a-In-Ga-O (cation ratio In:Ga = 1:5), Ga atom (neighbours O at 1.88, 1.93, 1.93, 1.97 and 2.10 Å; nearest metal In at 3.11 Å; 7.08 Å from the defect) at an O vacancy holding one H (charge 0; as H on metal; the missing O was bonded to 3 Ga; nearest metals Ga at 1.8 Å, Ga at 1.8 Å, Ga at 2.4 Å, Ga at 3.4 Å and Ga at 3.5 Å)
functional: HSE06 on r2SCAN geometries
remark: a learned potential made the glass; this form is never the stable one in HSE06
s-orbital spin population in the atom's PAW sphere: 0.001 electrons
α minus β p-electron population in the atom's PAW sphere: 0.001 electrons
atomic d spin population ρd within the PAW radius: 0.001 electrons

amorphous phase of In-Ga-Zn-O with 3:1:1 cation stoichiometry, O atom (bonded to 3 In and 1 Zn; 2.92 Å from the defect) at an O vacancy holding one H (charge +1; as H on metal; the missing O was bonded to 2 In and 1 Zn; nearest metals In at 1.8 Å, Zn at 1.9 Å, In at 2.1 Å, In at 3.3 Å and Zn at 3.4 Å)
functional: r2SCAN
remark: not checked against measurements; a learned potential made the glass; includes a lasting rearrangement of the glass; without the cell's charged background, about 0.2 eV higher per unit of positive charge; with the core hole its sign may differ
O 1s binding energy shift without final-state effects, relative to the O average in the defect-free film: 0.31 eV
ΔEB(O 1s, initial state) with respect to the same site in the defect-free cell: 0.18 eV